First-principles data

- CrMo2CN2 (P-6m2), (11-20) surface, 5.6 Å film: HSE06 calculated band-gap energy 0.00 eV
- MgNiP (P4/nmm): SCAN+rVV10 calculated band-gap energy 0.00 eV
- SnPbSi6C4Ge4 (Amm2): HSE06 calculated band-gap energy 0.00 eV
- BiSnSbTe4 (P2/m): rVV10 calculated band-gap energy 0.23 eV